First-principles data

Within PBEsol+U, Li2MnF5 (C2/c) (remark: not the ground state) is found to have a magnetic moment of 0.50 Bohr magnetons per atom. Within DFT (PBEsol), Ni9Pt2Fe (P4/mmm) (uniaxial strain ε = -1% along [001]) is found to have a magnetic moment of 0.79 Bohr magnetons per atom.